DFT results

amorphous InGaZnO4 of low density (5.24 g/cm³), O atom (bonded to 3 In and 1 Ga; 2.76 Å from the defect) at interstitial H (charge -1; as a hydroxyl; nearest metals Zn at 2.4 Å, In at 2.6 Å, In at 3.0 Å, Ga at 3.2 Å and Ga at 3.2 Å); r2SCAN (remark: such values missed their lab check; a learned potential made the glass; metals trap two of the electrons, and in HSE06 such forms are almost never as stable as charge +1; includes a lasting rearrangement of the glass); C_Q(¹⁷O): -3.12 MHz; EFG asymmetry parameter η: 0.62